formula; symmetry; system; theory; remark; density of states within about 0.2 eV of the Fermi level [states/eV per atom]
tetragonal Cr5V3(110) surface; P4/mmm; 4.0 Å thick film; HSE06; -; 0.991
CaCu4Zn4; I4/m; -; HSE03; -; 0.317
tetragonal Pd4RhSc5(101) surface; P4/mmm; 12.8 Å thick film; PBEsol; doubtful: the k-mesh, or the interpolation on it, may be too coarse; 0.608
tetragonal Pt2ScSi2(100) surface; P4/nmm; 11.6 Å thick film; r2SCAN+SOC; -; 0.456